Calculated properties

B2GP-PLYP-D3(BJ)//ωB97X-D3(BJ) run on the gas-phase dissociative ionization e⁻ + Si(OMe)3(dmae) → Si(OMe)3⁺ + dmae + 2 e⁻, dmae: 2-dimethylaminoethoxo (remark: not checked against measurements) finished: 0 K thermochemical limit for the reaction = 11.37 eV
B2GP-PLYP-D3(BJ)//ωB97X-D3(BJ) run on gas-phase ion-pair formation e⁻ + CrCp(NH2) → CrCp⁺ + NH2⁻ + e⁻ (remark: not checked against measurements) finished: 0 K thermochemical limit for the reaction = 9.31 eV
ωB97M-V//ωB97X-D3(BJ) run on gas-phase dissociative ionization e⁻ + P(NEt2)2(OH) → P(NEt2)(OH) + NEt2⁺ (rearranged) + 2 e⁻ (remark: not checked against measurements) finished: 0 K thermochemical limit for the reaction = 8.15 eV
r2SCAN-D4//ωB97X-D3(BJ) run on gas-phase ion-pair formation e⁻ + Hf(NMe2)3(NSi2H6) → Hf(NMe2)3⁺ + NSi2H6⁻ + e⁻ (remark: not checked against measurements) finished: 0 K thermochemical limit for the reaction = 7.27 eV
PBE0-D3(BJ)//ωB97X-D3(BJ) run on gas-phase dissociative electron attachment e⁻ + Hf(CF3)(NMe2)3 → Hf(NMe2)3⁻ + CF3 (remark: not checked against measurements) finished: 0 K thermochemical limit for the reaction = 3.46 eV
CCSD(T)//ωB97X-D3(BJ) run on gas-phase dissociative ionization e⁻ + Mo(PhEt) → Mo⁺ + PhEt + 2 e⁻, PhEt: ethylbenzene (remark: not checked against measurements; some of this molecule's thresholds have a large triples correction) finished: 0 K thermochemical limit for the reaction = 8.45 eV
B2GP-PLYP-D3(BJ)//ωB97X-D3(BJ) run on gas-phase dissociative ionization e⁻ + NbO(OH)(OiPr)2 → Nb(OH)(OiPr)2 + O⁺ + 2 e⁻ (remark: not checked against measurements; a ground state's spin is unsure) finished: 0 K thermochemical limit for the reaction = 21.57 eV
r2SCAN-D4//ωB97X-D3(BJ) run on the gas-phase dissociative electron attachment e⁻ + LaEt2(OH) → LaEt(OH)⁻ + C2H5 (remark: not checked against measurements) finished: 0 K thermochemical limit for the reaction = 1.92 eV
r2SCAN-D4//ωB97X-D3(BJ) run on gas-phase ion-pair formation e⁻ + NbO(OH)(OiPr)2 → NbO(OH)(OiPr)⁻ + OiPr⁺ (rearranged) + e⁻ (remark: not checked against measurements) finished: 0 K thermochemical limit for the reaction = 9.56 eV
CCSD(T)//ωB97X-D3(BJ) run on gas-phase dissociative electron attachment e⁻ + LaCl3(OMe2) → LaCl3⁻ + Me2O (remark: not checked against measurements) finished: 0 K thermochemical limit for the reaction = -0.25 eV
ωB97M-V//ωB97X-D3(BJ) run on gas-phase dissociative ionization e⁻ + CrO2(OH)(OiPr) → CrO2(OH)⁺ + OiPr + 2 e⁻ (remark: not checked against measurements) finished: 0 K thermochemical limit for the reaction = 13.32 eV
ωB97M-V//ωB97X-D3(BJ) run on gas-phase dissociative electron attachment e⁻ + MgCp(SiMe3) → MgCp⁻ + SiMe3 (remark: not checked against measurements) finished: 0 K thermochemical limit for the reaction = 1.55 eV
r2SCAN-D4//ωB97X-D3(BJ) run on gas-phase ion-pair formation e⁻ + SiCl3(hmds) → SiCl3⁻ + hmds⁺ (rearranged) + e⁻, hmds: bis(trimethylsilyl)amido (remark: not checked against measurements) finished: 0 K thermochemical limit for the reaction = 7.50 eV
CCSD(T)//ωB97X-D3(BJ) run on gas-phase dissociative ionization e⁻ + NiCpF → NiF + Cp⁺ + 2 e⁻ (remark: not checked against measurements) finished: 0 K thermochemical limit for the reaction = 12.42 eV
r2SCAN-D4//ωB97X-D3(BJ) run on gas-phase ion-pair formation e⁻ + Mg(SiMe3)Cl → MgCl⁻ + SiMe3⁺ + e⁻ (remark: not checked against measurements) finished: 0 K thermochemical limit for the reaction = 7.09 eV
B2GP-PLYP-D3(BJ)//ωB97X-D3(BJ) run on gas-phase dissociative ionization e⁻ + BMe2(dmae) → BMe(dmae) + CH3⁺ + 2 e⁻, dmae: 2-dimethylaminoethoxo (remark: not checked against measurements) finished: 0 K thermochemical limit for the reaction = 13.80 eV
B2GP-PLYP-D3(BJ)//ωB97X-D3(BJ) run on the gas-phase dissociative electron attachment e⁻ + MnCp(CO)(SMe2) → MnCp(SMe2)⁻ (as loosely held pieces) + CO (remark: not checked against measurements; spin-contaminated) finished: 0 K thermochemical limit for the reaction = 0.15 eV
CCSD(T)//ωB97X-D3(BJ) run on gas-phase dissociative electron attachment e⁻ + SiMe3(NHtBu) → SiMe3 + NHtBu⁻ (remark: not checked against measurements) finished: 0 K thermochemical limit for the reaction = 3.59 eV
B2GP-PLYP-D3(BJ)//ωB97X-D3(BJ) run on gas-phase ion-pair formation e⁻ + Se(NMe2)(OH) → Se(OH)⁻ + NMe2⁺ (rearranged) + e⁻ (remark: not checked against measurements) finished: 0 K thermochemical limit for the reaction = 6.28 eV
CCSD(T)//ωB97X-D3(BJ) run on gas-phase dissociative electron attachment e⁻ + SbCl3(OMe2) → SbCl2(OMe2)⁻ (as loosely held pieces) + Cl (remark: not checked against measurements; a ground state's spin is unsure) finished: 0 K thermochemical limit for the reaction = 1.55 eV
r2SCAN-D4//ωB97X-D3(BJ) run on gas-phase dissociative electron attachment e⁻ + PdCl2(cod) → PdCl(cod)⁻ (rearranged) + Cl, cod: 1,5-cyclooctadiene (remark: not checked against measurements) finished: 0 K thermochemical limit for the reaction = 1.30 eV
CCSD(T)//ωB97X-D3(BJ) run on gas-phase dissociative electron attachment e⁻ + Nb(vinyl)F4 → NbF4⁻ + C2H3 (remark: not checked against measurements) finished: 0 K thermochemical limit for the reaction = 1.04 eV